We ran PBEsol+DMFT on MgCdCo2Ni2In2 [P-4m2] (under an applied pressure of 2 GPa) and found that its largest persistent d-electron local moment in the paramagnet is 0.468 μ_B, its maximum instantaneous local moment of a d shell is 1.411 μ_B and its QP mass enhancement is 1.767.